Calculated properties

1. a-InZnO (In:Zn = 1:1), Zn atom (bonded to 4 O at 1.98 to 2.00 Å), quenched structure 4, no defects: HSE06 on r2SCAN geometries (remark: such values missed their lab check; a learned potential made the glass) quadrupole coupling C_Q of ⁶⁷Zn -11.2 MHz
2. a-In–Ga–Zn–O with cation ratio In:Ga:Zn = 2:1:2, Zn atom (bonded to 4 O and 1 H; to 4 O without the defect; 1.94 Å from the defect) at interstitial H (charge -1; as H on metal; nearest metals Zn at 1.5 Å, Zn at 1.9 Å, Zn at 2.3 Å, In at 2.7 Å and Zn at 3.3 Å): LAK on r2SCAN geometries (remark: such values missed their lab check; a learned potential made the glass; usually not the lowest form at this charge; includes a lasting rearrangement of the glass) quadrupole coupling C_Q of ⁶⁷Zn -18.3 MHz
3. a-In–Ga–Zn–O with cation ratio In:Ga:Zn = 4:1:1, Zn atom (bonded to 5 O; 2.33 Å from the defect) at interstitial H (charge +1; as a hydroxyl; nearest metals Zn at 2.3 Å, In at 2.6 Å, Ga at 2.7 Å, In at 2.7 Å and In at 2.9 Å): DFT (r2SCAN) (remark: such values missed their lab check; a learned potential made the glass; includes a lasting rearrangement of the glass) quadrupole coupling C_Q of ⁶⁷Zn 9.1 MHz, field-gradient asymmetry η 0.81
4. a-InZnO (In:Zn = 1:3), Zn atom (bonded to 5 O at 1.98 to 2.47 Å), quenched structure 3, no defects: r2SCAN with semicore states (remark: such values missed their lab check; a learned potential made the glass) quadrupole coupling C_Q of ⁶⁷Zn 18.9 MHz
5. amorphous InGaZnO4, Zn atom (bonded to 4 O at 1.90 to 2.07 Å), defect-free, quenched sample 2: HSE06 on r2SCAN geometries (remark: such values missed their lab check; a learned potential made the glass) quadrupole coupling C_Q of ⁶⁷Zn -18.1 MHz
6. a-GaZnO (Ga:Zn = 1:5), Zn atom (bonded to 4 O; 2.35 Å from the defect) at an O vacancy holding two H (charge +2; as one H on metal and a hydroxyl; the missing O was bonded to 2 Ga and 1 Zn; nearest metals Ga at 1.4 Å, Zn at 1.9 Å, Ga at 2.3 Å, Zn at 3.6 Å and Zn at 3.6 Å): HSE06 on r2SCAN geometries (remark: such values missed their lab check; a learned potential made the glass; includes a lasting rearrangement of the glass) quadrupole coupling C_Q of ⁶⁷Zn -17.2 MHz
7. a-InZnO (In:Zn = 1:5), Zn atom (with a share of the trapped electrons; neighbours O at 1.92, 1.94 and 1.98 Å; nearest metal Zn at 2.69 Å; 2.18 Å from the defect) at an O vacancy (charge 0; the missing O was bonded to 3 In and 2 Zn; nearest metals In at 1.5 Å, Zn at 2.2 Å, Zn at 2.3 Å, In at 2.6 Å and In at 2.6 Å): LAK on r2SCAN geometries (remark: such values missed their lab check; a learned potential made the glass; the sign means little, as η is near 1) quadrupole coupling C_Q of ⁶⁷Zn 16.6 MHz, field-gradient asymmetry η 0.88
8. a-In–Ga–Zn–O with cation ratio In:Ga:Zn = 4:2:3, Zn atom (bonded to 4 O; 3.65 Å from the defect) at an O vacancy (charge +2; the missing O was bonded to 2 In, 1 Ga and 1 Zn; nearest metals In at 2.0 Å, Zn at 2.3 Å, Ga at 2.3 Å, In at 2.7 Å and In at 3.4 Å): DFT (r2SCAN) (remark: such values missed their lab check; a learned potential made the glass; the structure isn't a minimum in HSE06) quadrupole coupling C_Q of ⁶⁷Zn 30.2 MHz, field-gradient asymmetry η 0.38
9. a-GaZnO (Ga:Zn = 1:1), Zn atom (bonded to 4 O; 3.27 Å from the defect) at interstitial H (charge -1; as H on metal; nearest metals Zn at 1.6 Å, Zn at 1.9 Å, Ga at 2.2 Å, Ga at 3.0 Å and Ga at 3.1 Å): HSE06 on r2SCAN geometries (remark: such values missed their lab check; a learned potential made the glass; usually not the lowest form at this charge) quadrupole coupling C_Q of ⁶⁷Zn 10.5 MHz
10. a-In–Ga–Zn–O with cation ratio In:Ga:Zn = 5:1:3, Zn atom (bonded to 4 O at 1.98 to 2.04 Å), quenched structure 3, no defects: r2SCAN with semicore states (remark: such values missed their lab check; a learned potential made the glass) quadrupole coupling C_Q of ⁶⁷Zn 26.2 MHz
11. a-In–Ga–Zn–O with cation ratio In:Ga:Zn = 3:2:1, Zn atom (bonded to 5 O; 2.69 Å from the defect) at interstitial H (charge +1; as a hydroxyl; nearest metals In at 2.4 Å, In at 2.6 Å, Ga at 2.6 Å, Ga at 2.6 Å and Zn at 2.7 Å): DFT (r2SCAN) (remark: such values missed their lab check; a learned potential made the glass) quadrupole coupling C_Q of ⁶⁷Zn 19.4 MHz, field-gradient asymmetry η 0.60
12. amorphous In-Zn oxide (In:Zn = 1:2), Zn atom (bonded to 4 O; 2.44 Å from the defect) at interstitial H (charge +1; as a hydroxyl; nearest metals Zn at 2.4 Å, Zn at 2.6 Å, Zn at 2.6 Å, In at 2.7 Å and In at 2.8 Å): HSE06 on r2SCAN geometries (remark: such values missed their lab check; a learned potential made the glass) quadrupole coupling C_Q of ⁶⁷Zn 34.6 MHz
13. amorphous In-Ga-Zn oxide (In:Ga:Zn = 2:1:1), Zn atom (bonded to 4 O; 3.07 Å from the defect) at interstitial H (charge -1; as a hydroxyl; nearest metals Ga at 2.5 Å, Ga at 2.6 Å, In at 2.8 Å, Ga at 3.1 Å and Ga at 3.1 Å): HSE06 on r2SCAN geometries (remark: such values missed their lab check; a learned potential made the glass; it may ionize in a larger cell; metals trap two of the electrons, and in HSE06 such forms are almost never as stable as charge +1; includes a lasting rearrangement of the glass) quadrupole coupling C_Q of ⁶⁷Zn 20.0 MHz
14. a-In–Ga–Zn–O with cation ratio In:Ga:Zn = 1:2:1, Zn atom (bonded to 5 O; to 4 O without the defect; 3.95 Å from the defect) at an O vacancy holding two H (charge 0; as two H on metals; the missing O was bonded to 1 In, 2 Ga and 1 Zn; nearest metals Zn at 1.9 Å, Ga at 2.0 Å, In at 2.2 Å, Ga at 3.0 Å and Ga at 3.2 Å): LAK on r2SCAN geometries (remark: such values missed their lab check; a learned potential made the glass; includes a lasting rearrangement of the glass) quadrupole coupling C_Q of ⁶⁷Zn -20.1 MHz
15. amorphous In-Ga-Zn oxide (In:Ga:Zn = 2:1:3), Zn atom (bonded to 4 O at 1.89 to 2.16 Å), defect-free, quenched sample 1: LAK on r2SCAN geometries (remark: such values missed their lab check; a learned potential made the glass) quadrupole coupling C_Q of ⁶⁷Zn 34.3 MHz
16. a-In–Ga–Zn–O with cation ratio In:Ga:Zn = 2:2:1, Zn atom (bonded to 5 O; 2.46 Å from the defect) at interstitial H (charge -1; as a hydroxyl; nearest metals Zn at 2.5 Å, Ga at 2.5 Å, In at 2.7 Å, Ga at 2.8 Å and Ga at 2.8 Å): LAK on r2SCAN geometries (remark: such values missed their lab check; a learned potential made the glass; metals trap two of the electrons, and in HSE06 such forms are almost never as stable as charge +1) quadrupole coupling C_Q of ⁶⁷Zn 15.9 MHz